We ran DFT-LDA on the neutral Ca self-interstitial in CaLa$_6$Te$_8$ (space group I4/mmm) (supercell of 30 atoms) and found that its mean density of states in a window of roughly ±0.4 eV centred on E$_F$ is 0.577 states/eV per atom.
When an Ag$_2$V$_3$S$_6$Se(10-10) slab (space group P-62m) (slab thickness = 14.1 Å) is calculated with DFT-LDA, the mean density of states in a window of roughly ±0.2 eV centred on E$_F$ is 0.292 states/eV per atom.
We ran vdW-DF-cx on In3AsSb2 (space group C2/m) and found that its mean density of states in a window of roughly ±0.4 eV centred on E$_F$ is 0.395 states/eV per atom.
Measurements on GdCu5 (F-43m) find a = 7.06 Å (AuBe5 type). When GdCu5 (space group F-43m) is calculated with DFT (PBEsol), the a is 6.958 Å.
We ran DFT-LDA on a substitutional Sb impurity at the Mn site in CsMnAs (space group P4/nmm) (1 out of 8) and found that its largest single-site spin moment (m$_{max}$) is 3.402 μB.
We ran MACE-MPA-0+D3(BJ) (machine-learned potential) on As substituting for S (site 1 of 3) in K2Sn2S5 (space group C2/c) (1 in 20) and found that its substitutional energy is 1.63 eV.
We ran HSE06 hybrid DFT on a substitutional Ge impurity at the Sb site (site 2 of 2) in In$_4$Sb$_3$Se (space group I-42m) (1 out of 12) and found that its mean density of states in a window of roughly ±0.4 eV centred on E$_F$ is 0.232 states/eV per atom.
Experimentally, SrAg2GeS4 (tetragonal, I-42m) has a density of 4.688 g/cm³ (calculated from X-ray cell). When SrAg$_2$GeS$_4$ (space group Pmn2$_1$) is calculated with HSE06 hybrid DFT, the a is 9.110 Å, the b-axis length is 6.690 Å, the c lattice constant is 6.507 Å, the volumetric mass density is 4.223 g/cm³, the average nearest-neighbour interatomic distance is 2.386 Å and the closest atom–atom distance is 2.204 Å.
When BaCa$_3$Rh$_8$In$_4$ (space group R-3m) is calculated with r2SCAN meta-GGA, the atomic volume is 23.6 A^3/atom.
We ran HSE06 hybrid DFT on a slab model of the (110) surface of TaCuZn$_2$ (slab thickness of about 8 Å) and found that its mean density of states in a window of roughly ±0.2 eV centred on E$_F$ is 0.275 states/eV per atom.
We ran HSE06 hybrid DFT on the (11-20) surface of Ru3Ir (space group P-6m2) (6.7 Å film) and found that its calculated bandgap is 0.00 eV.
When a (010)-oriented surface of dipotassium pentaselenide (K$_2$Se$_5$) (space group C2/m) (slab thickness = 12.4 Å) is calculated with r2SCAN meta-GGA, the specific surface energy is 0.29 J m⁻².